Simulation summary

1. Co4PdPt2Mn2 (C2/m): hybrid DFT (HSE06) (remark: doubtful: it includes the strain energy of another functional's geometry) E_mix (ref. Co₄Pd₃Mn₂ and Co₄Pt₃Mn₂, both C2/m) -7.164 meV/atom